hexagonal Ba2PdNiSb2 in #187, biaxial ε∥ = +2.4%, (0001) plane
functional: PBEsol
net magnetic moment: 0.07 μB per atom

Fr3RbCu4 in Pmmm, -0.5% biaxial strain in the (001) plane
functional: r2SCAN+rVV10+SOC
energy relative to the unstrained cell: 0.160 meV/atom
mean in-plane stress, positive in tension: -0.134 GPa

orthorhombic Sc3SiS2 in #71, biaxial ε∥ = +0.5%, (001) plane
functional: PBEsol
density of states within about 0.2 eV of the Fermi level: 0.311 states/eV per atom
energy relative to the unstrained cell: 0.551 meV/atom
mean in-plane stress, positive in tension: 0.975 GPa

hexagonal Y2CN2O2 in #194
functional: r2SCAN
volume: 13.9 Å³ per atom

monoclinic In2Ga3Sb5 in #8
functional: HSE06
formation energy: -0.23 eV per atom

trigonal Fe2Co in #164, +2.4% biaxial (0001) strain at constant perpendicular cell length
functional: HSE06
computed band gap: 0.00 eV

rhombohedral Sc4PdCo3 in #166
functional: PBEsol+DMFT
largest lasting moment of a d shell in the paramagnet: 0.285 μB
largest instantaneous moment of a d shell: 1.425 μB
mass enhancement of the quasiparticles: 1.395

orthorhombic mercuric chloride in #62, biaxial ε∥ = +3%, (100) plane
functional: HSE06+D3
strain normal to the (100) plane: -1.376 %

Hf4ZrSe10, two-dimensional (2D) nanosheet
functional: HISS+SOC
computed smallest direct gap: 2.293 eV

orthorhombic VIrRhCo in #47
functional: HSE06
transverse speed of sound in a polycrystal: 3.809 km/s
elastic Debye temperature: 542.2 K

trigonal Ni5Cu4In2Sb in #156
functional: vdW-DF
density of states within about 0.4 eV of the Fermi level: 0.666 states/eV per atom

orthorhombic CaZnO2 in #59, biaxial ε∥ = +2.4%, (001) plane
functional: PBEsol
volume: 12.0 Å³ per atom

hexagonal Y3MnAl3Pb2 in #189
functional: r2SCAN
formation energy: -0.49 eV per atom

tetragonal CaGeAs2 in #122
functional: PBEsol
remark: doubtful: the gap is so narrow that the bands may be inverted
mean electron effective mass: 0.40 electron masses

monoclinic La4SbP2Te in #10, lattice parameters set to La4SbP2Se values
functional: r2SCAN
bulk modulus: 79 GPa

rhombohedral NiMoO3 in #148
functional: HSE06
density of states within about 0.2 eV of the Fermi level: 0.215 states/eV per atom
spin polarisation near the Fermi level: 96.40 %
largest spin moment on one atom: 1.645 μB